Simulation summary

r²SCAN run on Ac2Ge2O7 (P-1), temperature: 300 finished: four-phonon scattering fraction for heat-carrying modes at 300 K from the Boltzmann transport equation with r2SCAN = 12.5 %, cutoff MFP giving half of the total lattice thermal conductivity at 300 K by the BTE with the r2SCAN meta-GGA = 10.0 nm
r²SCAN run on Mg5Al6O14 (P-1), temperature: 300 finished: four-phonon scattering fraction for heat-carrying modes at 300 K from the Boltzmann transport equation with r2SCAN = 2.8 %, cutoff MFP giving half of the total lattice thermal conductivity at 300 K by the BTE with the r2SCAN meta-GGA = 66.0 nm
r²SCAN+rVV10 run on BeGeB22As24 (P-42m), temperature: 300 finished: four-phonon scattering fraction for heat-carrying modes at 300 K from the Boltzmann transport equation with r2SCAN = 14.0 %, cutoff MFP giving half of the total lattice thermal conductivity at 300 K by the BTE with the r2SCAN meta-GGA = 391.5 nm
r²SCAN+rVV10 run on CuCdGe3As5 (P1), temperature: 300 finished: four-phonon scattering fraction for heat-carrying modes at 300 K from the Boltzmann transport equation with r2SCAN = 8.3 %, cutoff MFP giving half of the total lattice thermal conductivity at 300 K by the BTE with the r2SCAN meta-GGA = 182.6 nm
r²SCAN+rVV10 run on K2MnV2O7 (P-42_1m), temperature: 300 finished: four-phonon scattering fraction for heat-carrying modes at 300 K from the Boltzmann transport equation with r2SCAN = 29.1 %, cutoff MFP giving half of the total lattice thermal conductivity at 300 K by the BTE with the r2SCAN meta-GGA = 5.1 nm
r²SCAN run on Be3SiAs2Te2 (P-4m2), temperature: 300 finished: four-phonon scattering fraction for heat-carrying modes at 300 K from the Boltzmann transport equation with r2SCAN = 11.5 %, cutoff MFP giving half of the total lattice thermal conductivity at 300 K by the BTE with the r2SCAN meta-GGA = 185.7 nm
r²SCAN run on CrBO3 (R-3c), temperature: 300, grain: 20 finished: four-phonon scattering fraction for heat-carrying modes at 300 K from the Boltzmann transport equation with r2SCAN = 2.4 %, cutoff MFP giving half of the total lattice thermal conductivity at 300 K by the BTE with the r2SCAN meta-GGA = 74.6 nm
r²SCAN run on ZnGe5As2 (P-4m2), temperature: 300 finished: four-phonon scattering fraction for heat-carrying modes at 300 K from the Boltzmann transport equation with r2SCAN = 8.3 %, cutoff MFP giving half of the total lattice thermal conductivity at 300 K by the BTE with the r2SCAN meta-GGA = 210.7 nm, κ_L(isotopically pure)/κ_L(natural) − 1 (r2SCAN, 300 K) = 6.5 %
r²SCAN run on CrSi2O5 (Pnma), temperature: 300 finished: four-phonon scattering fraction for heat-carrying modes at 300 K from the Boltzmann transport equation with r2SCAN = 26.8 %, cutoff MFP giving half of the total lattice thermal conductivity at 300 K by the BTE with the r2SCAN meta-GGA = 7.8 nm
r²SCAN+rVV10 run on Gd2CoIrB4 (P2_1/m), temperature: 300 finished: four-phonon scattering fraction for heat-carrying modes at 300 K from the Boltzmann transport equation with r2SCAN = 2.6 %, cutoff MFP giving half of the total lattice thermal conductivity at 300 K by the BTE with the r2SCAN meta-GGA = 108.3 nm
r²SCAN+rVV10 run on Mg11HgAs8 (C2), temperature: 300 finished: four-phonon scattering fraction for heat-carrying modes at 300 K from the Boltzmann transport equation with r2SCAN = 13.9 %, cutoff MFP giving half of the total lattice thermal conductivity at 300 K by the BTE with the r2SCAN meta-GGA = 42.8 nm
r²SCAN+rVV10 run on NiWSe2Cl2 (P3m1), temperature: 300 finished: four-phonon scattering fraction for heat-carrying modes at 300 K from the Boltzmann transport equation with r2SCAN = 5.3 %, cutoff MFP giving half of the total lattice thermal conductivity at 300 K by the BTE with the r2SCAN meta-GGA = 75.7 nm